Computed values

We ran hybrid DFT (HSE06) on B$_2$Cu$_2$Pt$_4$S$_{10}$Si (P222$_1$) (temperature: 300) and found that its BTE-calculated κ$_{latt}$ in the direction of easiest heat flow at 300 K (DFT-HSE06) is 17.49 W m⁻¹ K⁻¹, its mean lattice contribution to the thermal conductivity at 300 K with all elements monoisotopic (Boltzmann equation, HSE06) is 13.70 W m⁻¹ K⁻¹, its four-phonon scattering fraction for heat-carrying phonons at 300 K (BTE, HSE06) is 5.6 %, its phonon mean free path at 50% cumulative lattice thermal conductivity at 300 K (BTE, HSE06) is 165.4 nm, its lattice thermal conductivity along the a axis at 300 K from the Boltzmann transport equation with HSE06 is 17.08 W m⁻¹ K⁻¹ and its BTE-calculated LTC along the b axis at 300 K using HSE06 is 5.74 W m⁻¹ K⁻¹.

We ran hybrid DFT (HSE06) on ZnBeS2 (R3m) and found that its BTE-calculated κ$_{latt}$ in the direction of easiest heat flow at 300 K (DFT-HSE06) is 27.92 W m⁻¹ K⁻¹.

We ran hybrid DFT (HSE06) on YMoB4 (Pbam) and found that its BTE-calculated κ$_{latt}$ in the direction of easiest heat flow at 300 K (DFT-HSE06) is 54.41 W m⁻¹ K⁻¹.

When BaGeAs2 (I-42d) (temperature: 300) is calculated with HSE06+D3 (remark: k-mesh untested), the BTE-calculated κ$_{latt}$ in the direction of easiest heat flow at 300 K (DFT-HSE06) is 1.04 W m⁻¹ K⁻¹, the mean lattice contribution to the thermal conductivity at 300 K with all elements monoisotopic (Boltzmann equation, HSE06) is 0.91 W m⁻¹ K⁻¹, the lattice thermal conductivity along the a axis at 300 K from the Boltzmann transport equation with HSE06 is 1.04 W m⁻¹ K⁻¹, the BTE-calculated LTC along the b axis at 300 K using HSE06 is 1.04 W m⁻¹ K⁻¹ and the c-axis lattice thermal conductivity at 300 K from the Boltzmann transport equation with HSE06 is 0.62 W m⁻¹ K⁻¹.